First-principles data

1. monoclinic HfO2 (P21/c), F on O's site next to S on O's site: HSE06 (remark: F_O–S_O(+7) is lower with its parts further apart; F_O–S_O(+7) may not be converged; a level of F_O–S_O may be missing) metastable transition level (7+/6+) above E_v 1.31 eV, metastable transition level (7+/6+) below E_c 4.38 eV
2. HfZrO4 (Pc), Y on Zr's site next to a vacancy of O, an ordered alloy: HSE06 metastable double acceptor level (1-/2-) above E_v 5.33 eV, metastable double acceptor level (1-/2-) below E_c 0.25 eV, metastable triple acceptor level (2-/3-) above E_v 5.22 eV, metastable triple acceptor level (2-/3-) below E_c 0.36 eV